RPBE gives MgZnO2 [C2/m] (remark: doubtful: it includes the strain energy of another functional's geometry) an energy of formation of -1.96 eV per atom.
MACE-MPA-0 (machine-learned potential) gives a neutral Ga vacancy defect in monoclinic Al2GaInN4 [Pm] (supercell size: 32 atoms, reference: pure elements) a defect formation energy of 6.53 eV.